Formula, Space group, Case, Theory, Remark, ΔHf [eV/atom]
intermetallic Co11Pb5, Pm-3m, -, SevenNet-0 (machine-learned potential), -, 0.48
Ba4PtAg2, C2/m, -, r²SCAN+D3(BJ)-ATM, -, -0.41
indium gallium aluminum antimonide InGa4AlSb6, Cm, -, MS0, doubtful: it includes the strain energy of another functional's geometry, -0.14
AlGePSr2, P2_1/m, -, MACE-MPA-0 (machine-learned potential), -, -0.73
cobalt copper indium antimonide CoCuInSb, Pmn2_1, -, HSE06, -, 0.17
ordered W0.5Mo0.5S0.5Se1.5, Pm, "freestanding sheet, 1 ML", rev-vdW-DF2, -, -0.64
ordered CdS0.25Se0.5Te0.25, Amm2, -, PBEsol+D3(BJ), doubtful: it includes the strain energy of another functional's geometry, -0.44
intermetallic Ni2AuIn2, P4/mbm, -, r²SCAN+rVV10, -, -0.14
cesium potassium nickel oxide CsK3NiO4, Cm, -, r2SCAN, -, -1.25
strontium gold arsenide SrAuAs, P-6m2, -, WC, doubtful: it includes the strain energy of another functional's geometry, -0.96
Cu2GeSe2Te2Zn, Fmm2, -, PBEsol, -, -0.22
intermetallic Ca4AlSn3, I4/mcm, -, PET-OMat-S (machine-learned potential), -, -0.57